Relaxed structures from a DFT study of these cases, among others:
- tricarbonyl(trimethylenemethane)ruthenium adsorbed on a full inhibitor layer of acetone (bound by acetone → C3H5O* + ½ H2; 4.4 per nm²) on bare Ru(0001)
- the reaction Ru(tmm)(CO)3 → Ru(tmm)(CO)2* + CO* (Ru(tmm)(CO)3 = tricarbonyl(trimethylenemethane)ruthenium) at a full inhibitor layer of acetone (bound by acetone → C3H5O* + ½ H2; 4.4 per nm²) on bare Ru(0001)
- the reaction Ru(tmm)(CO)3 → C7H5O3Ru* + H* (by C-H scission; Ru(tmm)(CO)3 = tricarbonyl(trimethylenemethane)ruthenium) at a full inhibitor layer of acetone (bound by acetone → C3H5O* + ½ H2; 4.4 per nm²) on bare Ru(0001)
- the reaction [C3H5O]* + Ru(tmm)(CO)3 → [C3H5O]Ru(tmm)(CO)2* + CO (Ru(tmm)(CO)3 = tricarbonyl(trimethylenemethane)ruthenium) at a full inhibitor layer of acetone (bound by acetone → C3H5O* + ½ H2; 4.4 per nm²) on bare Ru(0001)
- tricarbonyl(trimethylenemethane)ruthenium adsorbed on a full inhibitor layer of acetone (bound by acetone → C3H5O* + ½ H2; 4.4 per nm²), less one molecule per cell, on bare Ru(0001)
- the reaction [C3H5O]* + Ru(tmm)(CO)3 → [C3H5O]Ru(tmm)(CO)2* + CO (Ru(tmm)(CO)3 = tricarbonyl(trimethylenemethane)ruthenium) at a full inhibitor layer of acetone (bound by acetone → C3H5O* + ½ H2; 4.4 per nm²), less one molecule per cell, on bare Ru(0001)
- the reaction Ru(tmm)(CO)3 → Ru(tmm)(CO)2* + CO* (Ru(tmm)(CO)3 = tricarbonyl(trimethylenemethane)ruthenium) at a full inhibitor layer of acetone (bound by acetone → C3H5O* + ½ H2; 4.4 per nm²), less one molecule per cell, on bare Ru(0001)
- the reaction Ru(tmm)(CO)3 → Ru(tmm)(CO)3* (between the inhibitors; Ru(tmm)(CO)3 = tricarbonyl(trimethylenemethane)ruthenium) at a full inhibitor layer of acetone (bound by acetone → C3H5O* + ½ H2; 4.4 per nm²), less one molecule per cell, on bare Ru(0001)

They can include metastable forms and reference structures, such as a clean host or a free molecule. Learned potentials proposed many of the starting structures, and made any amorphous part.

A slab (C25H36O9Ru101), relaxed in r2SCAN+rVV10 with the first 50 atoms held:
171
Lattice="13.485 0 0 -6.7425 11.6784 0 0 0 27.5" pbc="T T F"
Ru 0 1.557 6
Ru 2.697 1.557 6
Ru 5.394 1.557 6
Ru 8.091 1.557 6
Ru 10.788 1.557 6
Ru -1.349 3.893 6
Ru 1.348 3.893 6
Ru 4.045 3.893 6
Ru 6.742 3.893 6
Ru 9.439 3.893 6
Ru -2.697 6.229 6
Ru 0 6.229 6
Ru 2.697 6.229 6
Ru 5.394 6.229 6
Ru 8.091 6.229 6
Ru -4.046 8.564 6
Ru -1.349 8.564 6
Ru 1.348 8.564 6
Ru 4.045 8.564 6
Ru 6.742 8.564 6
Ru -5.394 10.9 6
Ru -2.697 10.9 6
Ru 0 10.9 6
Ru 2.697 10.9 6
Ru 5.394 10.9 6
Ru 1.348 0.779 8.126
Ru 4.045 0.779 8.126
Ru 6.742 0.779 8.126
Ru 9.439 0.779 8.126
Ru 12.136 0.779 8.126
Ru 0 3.114 8.126
Ru 2.697 3.114 8.126
Ru 5.394 3.114 8.126
Ru 8.091 3.114 8.126
Ru 10.788 3.114 8.126
Ru -1.349 5.45 8.126
Ru 1.348 5.45 8.126
Ru 4.045 5.45 8.126
Ru 6.742 5.45 8.126
Ru 9.439 5.45 8.126
Ru -2.697 7.786 8.126
Ru 0 7.786 8.126
Ru 2.697 7.786 8.126
Ru 5.394 7.786 8.126
Ru 8.091 7.786 8.126
Ru -4.046 10.121 8.126
Ru -1.349 10.121 8.126
Ru 1.348 10.121 8.126
Ru 4.045 10.121 8.126
Ru 6.742 10.121 8.126
Ru 5.386 1.548 10.242
Ru 0.01 1.56 10.242
Ru 8.094 1.564 10.244
Ru 10.787 1.564 10.232
Ru -1.354 3.894 10.246
Ru 1.337 3.896 10.236
Ru 4.041 3.895 10.232
Ru 6.745 3.881 10.231
Ru 5.382 6.219 10.225
Ru 8.108 6.226 10.236
Ru -1.341 8.556 10.229
Ru 4.033 8.58 10.23
Ru 6.756 8.576 10.242
Ru 2.692 10.894 10.226
Ru 5.402 10.89 10.24
Ru 2.706 1.538 10.255
Ru 9.439 3.905 10.266
Ru -2.698 6.23 10.256
Ru 0.002 6.233 10.257
Ru 2.689 6.221 10.257
Ru -4.038 8.57 10.252
Ru 1.336 8.584 10.282
Ru -5.405 10.898 10.261
Ru -2.697 10.908 10.254
Ru -0.007 10.909 10.258
Ru 6.736 5.472 12.249
Ru 5.403 7.799 12.221
Ru 1.365 0.819 12.326
Ru 6.776 0.793 12.345
Ru 9.41 0.753 12.252
Ru 12.124 0.762 12.252
Ru -0.03 3.109 12.304
Ru 2.681 3.087 12.264
Ru 8.107 3.108 12.318
Ru 10.761 3.095 12.306
Ru 5.388 3.181 12.282
Ru -1.343 5.457 12.295
Ru 4.041 5.491 12.307
Ru 9.429 5.466 12.342
Ru 8.067 7.742 12.3
Ru -2.657 7.756 12.323
Ru 2.74 7.771 12.311
Ru -4.096 10.094 12.309
Ru -1.364 10.123 12.343
Ru 6.723 10.108 12.335
Ru 1.37 5.393 12.35
Ru -0.011 7.931 12.403
Ru 1.328 10.136 12.373
Ru 4.052 10.161 12.364
Ru 4.047 0.771 12.474
H 1.23 6.993 13.169
C 5.443 1.769 13.848
C -2.816 10.762 13.924
H 12.016 0.617 14.128
H 6.64 5.662 14.093
C 7.083 6.738 14.074
C 0.71 9.16 14.09
C 4.473 11.473 14.104
C 2.031 1.805 14.232
H 2.516 2.83 14.187
C 3.678 6.467 14.24
H 3.078 7.43 14.235
O -0.078 2.854 14.394
O 5.335 2.914 14.37
O 10.61 2.918 14.428
C -1.31 5.499 14.395
O -2.381 7.632 14.438
O 6.291 9.955 14.384
O -3.824 10.209 14.417
C 8.238 2.989 14.453
O 1.74 5.109 14.479
O 9.197 5.781 14.477
H 6.363 7.414 14.54
H 10.347 0.17 14.648
H 1.47 8.538 14.584
C 5.046 10.255 14.62
H 7.904 1.961 14.676
Ru -1.203 11.624 14.672
H 2.686 1.154 14.803
C 0.731 1.979 14.816
H -1.883 4.644 14.766
H -0.311 5.319 14.807
H 4.591 6.681 14.787
C 8.339 6.686 14.763
C 2.903 5.42 14.862
H 7.517 3.619 14.98
C -1.848 6.684 15.04
H 1.721 11.499 14.97
C 9.552 3.087 15.065
C 0.173 10.013 15.188
C 0.855 11.214 15.552
H -1.716 9.057 15.659
H 3.291 9.639 15.709
H 0.542 0.089 15.784
H -4.093 8.26 15.753
H 4.668 8.51 15.822
C 4.377 9.558 15.768
C 8.555 7.589 15.939
C -1.018 9.82 15.944
C 0.347 1.143 16
H 4.537 4.607 15.994
C 3.457 4.729 16.072
H 7.669 8.192 16.133
H -0.704 1.292 16.247
H 2.993 3.756 16.22
C 4.937 0.753 16.258
C 9.673 3.35 16.536
C -1.673 6.766 16.533
H 0.822 11.557 16.581
H 9.423 4.402 16.7
H -0.638 7.068 16.725
H 4.707 10.039 16.697
H 8.788 6.978 16.816
H 0.967 1.42 16.858
H 10.689 3.164 16.882
H 3.244 5.354 16.947
H -1.807 5.778 16.974
H -2.334 7.489 17.002
H -1.018 10.119 16.987
H 8.953 2.754 17.1
O 4.516 1.26 17.204

A slab (C25H36O9Ru101), relaxed in r2SCAN+rVV10 with the first 50 atoms held:
171
Lattice="13.485 0 0 -6.7425 11.6784 0 0 0 27.5" pbc="T T F"
Ru 0 1.557 6
Ru 2.697 1.557 6
Ru 5.394 1.557 6
Ru 8.091 1.557 6
Ru 10.788 1.557 6
Ru -1.349 3.893 6
Ru 1.348 3.893 6
Ru 4.045 3.893 6
Ru 6.742 3.893 6
Ru 9.439 3.893 6
Ru -2.697 6.229 6
Ru 0 6.229 6
Ru 2.697 6.229 6
Ru 5.394 6.229 6
Ru 8.091 6.229 6
Ru -4.046 8.564 6
Ru -1.349 8.564 6
Ru 1.348 8.564 6
Ru 4.045 8.564 6
Ru 6.742 8.564 6
Ru -5.394 10.9 6
Ru -2.697 10.9 6
Ru 0 10.9 6
Ru 2.697 10.9 6
Ru 5.394 10.9 6
Ru 1.348 0.779 8.126
Ru 4.045 0.779 8.126
Ru 6.742 0.779 8.126
Ru 9.439 0.779 8.126
Ru 12.136 0.779 8.126
Ru 0 3.114 8.126
Ru 2.697 3.114 8.126
Ru 5.394 3.114 8.126
Ru 8.091 3.114 8.126
Ru 10.788 3.114 8.126
Ru -1.349 5.45 8.126
Ru 1.348 5.45 8.126
Ru 4.045 5.45 8.126
Ru 6.742 5.45 8.126
Ru 9.439 5.45 8.126
Ru -2.697 7.786 8.126
Ru 0 7.786 8.126
Ru 2.697 7.786 8.126
Ru 5.394 7.786 8.126
Ru 8.091 7.786 8.126
Ru -4.046 10.121 8.126
Ru -1.349 10.121 8.126
Ru 1.348 10.121 8.126
Ru 4.045 10.121 8.126
Ru 6.742 10.121 8.126
Ru 5.386 1.537 10.246
Ru 0.012 1.556 10.243
Ru 10.787 1.566 10.232
Ru 1.34 3.895 10.244
Ru 4.04 3.897 10.234
Ru 6.745 3.882 10.229
Ru 2.69 6.226 10.244
Ru 5.377 6.218 10.228
Ru 8.105 6.225 10.237
Ru 1.361 8.587 10.236
Ru 4.04 8.579 10.234
Ru 6.756 8.572 10.244
Ru -2.698 10.902 10.236
Ru 2.704 10.894 10.21
Ru 5.403 10.89 10.24
Ru 2.709 1.533 10.263
Ru 8.092 1.557 10.255
Ru -1.357 3.89 10.251
Ru 9.438 3.903 10.268
Ru -2.701 6.227 10.269
Ru 0.003 6.216 10.261
Ru -4.032 8.572 10.26
Ru -1.361 8.567 10.251
Ru -5.402 10.895 10.264
Ru -0.007 10.902 10.27
Ru 9.411 0.745 12.246
Ru 5.401 7.799 12.225
Ru 1.372 0.816 12.332
Ru 12.124 0.754 12.253
Ru -0.028 3.098 12.302
Ru 2.677 3.079 12.269
Ru 8.098 3.107 12.316
Ru 10.753 3.077 12.311
Ru 5.385 3.186 12.279
Ru -1.396 5.413 12.333
Ru 1.4 5.399 12.342
Ru 4.011 5.502 12.32
Ru 6.725 5.471 12.25
Ru 8.068 7.741 12.302
Ru -2.688 7.753 12.341
Ru 2.734 7.782 12.3
Ru 0.029 7.855 12.298
Ru -4.083 10.091 12.316
Ru 1.339 10.092 12.332
Ru 6.732 10.109 12.33
Ru 4.043 10.166 12.35
Ru 6.771 0.81 12.361
Ru 9.418 5.466 12.351
Ru 4.048 0.763 12.472
Ru -1.284 10.095 12.474
H -0.012 6.277 13.087
C 5.413 1.791 13.836
C 0.198 9.473 13.89
C -2.826 10.781 13.937
H 12.022 0.61 14.122
H 6.603 5.659 14.093
C 7.043 6.737 14.071
H 0.036 8.33 14.106
C 4.505 11.439 14.123
C 2.019 1.83 14.237
H 2.495 2.862 14.185
C 3.544 6.693 14.172
H 2.79 7.567 14.18
O 10.57 2.825 14.431
O -0.093 2.867 14.398
O 5.31 2.934 14.364
O 1.715 5.22 14.446
O 6.346 9.96 14.413
O -3.833 10.214 14.421
C 8.203 2.991 14.45
C -1.464 5.425 14.452
O 9.157 5.789 14.487
H 6.32 7.41 14.536
O -2.383 7.638 14.467
H 10.379 0.125 14.673
H 7.832 1.974 14.669
H 4.431 7.02 14.705
C 5.13 10.277 14.696
Ru -1.236 11.671 14.739
H 2.681 1.187 14.81
C 0.724 2.005 14.828
H -2.118 4.629 14.803
C 2.903 5.557 14.772
C 8.299 6.699 14.761
H 1.706 11.511 14.842
H -0.493 5.161 14.885
H 7.502 3.643 14.978
C 9.515 3.034 15.065
C -1.918 6.66 15.078
C 0.132 10.101 15.228
C 0.892 11.266 15.51
H -4.124 8.273 15.742
H 0.597 0.136 15.846
H -1.722 9.144 15.816
H 3.394 9.586 15.765
C 3.54 4.869 15.94
H 4.625 4.958 15.917
C 8.516 7.612 15.927
C 4.48 9.602 15.868
C 0.352 1.186 16.027
H 3.273 3.814 15.981
H 4.857 8.589 16.004
H 7.636 8.227 16.108
C -1.002 9.902 16.072
C 4.914 0.86 16.281
H -0.708 1.298 16.252
C 9.639 3.289 16.538
H 0.948 11.626 16.531
C -1.734 6.751 16.571
H 9.394 4.342 16.706
H -0.685 6.999 16.762
H 8.736 7.007 16.813
H 4.727 10.171 16.772
H 0.944 1.517 16.886
H 10.653 3.094 16.886
H 3.169 5.348 16.854
H -1.92 5.777 17.025
H -2.358 7.513 17.029
H 8.913 2.697 17.098
H -0.929 10.186 17.116
O 4.508 1.406 17.214

A slab (C18H30O6Ru100), relaxed in r2SCAN+rVV10 with the first 50 atoms held:
154
Lattice="13.485 0 0 -6.7425 11.6784 0 0 0 25" pbc="T T F"
Ru 0 1.557 6
Ru 2.697 1.557 6
Ru 5.394 1.557 6
Ru 8.091 1.557 6
Ru 10.788 1.557 6
Ru -1.349 3.893 6
Ru 1.348 3.893 6
Ru 4.045 3.893 6
Ru 6.742 3.893 6
Ru 9.439 3.893 6
Ru -2.697 6.229 6
Ru 0 6.229 6
Ru 2.697 6.229 6
Ru 5.394 6.229 6
Ru 8.091 6.229 6
Ru -4.046 8.564 6
Ru -1.349 8.564 6
Ru 1.348 8.564 6
Ru 4.045 8.564 6
Ru 6.742 8.564 6
Ru -5.394 10.9 6
Ru -2.697 10.9 6
Ru 0 10.9 6
Ru 2.697 10.9 6
Ru 5.394 10.9 6
Ru 1.348 0.779 8.126
Ru 4.045 0.779 8.126
Ru 6.742 0.779 8.126
Ru 9.439 0.779 8.126
Ru 12.136 0.779 8.126
Ru 0 3.114 8.126
Ru 2.697 3.114 8.126
Ru 5.394 3.114 8.126
Ru 8.091 3.114 8.126
Ru 10.788 3.114 8.126
Ru -1.349 5.45 8.126
Ru 1.348 5.45 8.126
Ru 4.045 5.45 8.126
Ru 6.742 5.45 8.126
Ru 9.439 5.45 8.126
Ru -2.697 7.786 8.126
Ru 0 7.786 8.126
Ru 2.697 7.786 8.126
Ru 5.394 7.786 8.126
Ru 8.091 7.786 8.126
Ru -4.046 10.121 8.126
Ru -1.349 10.121 8.126
Ru 1.348 10.121 8.126
Ru 4.045 10.121 8.126
Ru 6.742 10.121 8.126
Ru 2.693 1.543 10.24
Ru 0.014 1.557 10.247
Ru 5.392 1.564 10.25
Ru 10.786 1.567 10.231
Ru 1.347 3.902 10.247
Ru 4.059 3.893 10.24
Ru 6.733 3.884 10.239
Ru 2.691 6.225 10.249
Ru 5.387 6.219 10.245
Ru 8.097 6.224 10.241
Ru -4.038 8.572 10.249
Ru -1.355 8.563 10.241
Ru 4.041 8.573 10.242
Ru 2.69 10.884 10.246
Ru 5.404 10.893 10.248
Ru 8.085 1.57 10.257
Ru -1.351 3.891 10.262
Ru 9.438 3.895 10.268
Ru -2.707 6.226 10.254
Ru 0.007 6.22 10.255
Ru 1.349 8.578 10.255
Ru 6.755 8.579 10.255
Ru -5.39 10.889 10.258
Ru -2.702 10.894 10.252
Ru 0.001 10.9 10.26
Ru 5.399 7.798 12.244
Ru 1.407 0.787 12.346
Ru 4.087 0.754 12.288
Ru 6.727 0.766 12.288
Ru 9.407 0.755 12.263
Ru 12.124 0.773 12.257
Ru -0.01 3.102 12.317
Ru 2.728 3.056 12.276
Ru 5.394 3.103 12.291
Ru 8.068 3.085 12.345
Ru 10.767 3.103 12.327
Ru 1.367 5.429 12.333
Ru 6.724 5.45 12.298
Ru -1.311 5.468 12.305
Ru 9.432 5.47 12.318
Ru -2.65 7.808 12.313
Ru 0.009 7.828 12.278
Ru 2.708 7.799 12.316
Ru 8.079 7.754 12.337
Ru -4.031 10.125 12.294
Ru -1.331 10.147 12.291
Ru 1.337 10.129 12.296
Ru 4.03 5.475 12.354
Ru 6.76 10.111 12.357
Ru 4.059 10.158 12.381
H 11.968 0.651 14.139
C 3.609 6.753 14.123
C 7.144 6.799 14.118
C 4.441 11.493 14.106
C 2.113 1.775 14.211
H 2.564 2.819 14.167
H 6.759 5.715 14.184
H 2.799 7.577 14.186
O -1.762 8.02 14.252
H 8.387 1.567 14.43
O 0 2.813 14.406
O 10.625 3.122 14.442
O 1.818 5.216 14.382
O 9.291 5.853 14.38
O 6.271 9.983 14.404
C 8.296 2.673 14.465
C -1.186 5.726 14.479
H 10.295 0.168 14.638
H -2.234 5.448 14.578
C 3.06 5.518 14.612
C 8.494 6.858 14.601
H 4.497 7.092 14.646
H 6.454 7.485 14.609
C 5.022 10.28 14.631
C -0.983 7.112 14.734
H 2.805 1.138 14.764
C 0.813 1.931 14.811
C 9.529 3.177 15.045
H -0.484 5.052 14.955
H 7.415 2.901 15.067
H 0.443 8.582 15.368
H -3.592 8.227 15.478
H 3.645 3.698 15.622
C 8.878 7.867 15.64
H 8.18 8.704 15.637
C 3.767 4.776 15.713
H 4.831 5.01 15.728
C 0.072 7.604 15.68
H 3.274 9.611 15.702
H 0.567 0.035 15.761
H 0.883 6.882 15.761
C 4.36 9.614 15.804
H 4.72 8.596 15.943
C 0.43 1.094 15.995
H -0.608 1.283 16.267
C 9.54 3.703 16.448
H 8.699 4.382 16.594
H 8.844 7.376 16.621
H 10.477 4.213 16.66
H 3.325 5.082 16.669
H -0.394 7.717 16.666
H 4.619 10.179 16.708
H 1.077 1.336 16.842
H 9.407 2.867 17.143
